DFT results

PBEsol run on B3 beryllium telluride, -0.5% strain applied along the [111] axis finished: K0 = 62 GPa; vs measured: unstrained BeTe (F-43m): bulk modulus 66.8 GPa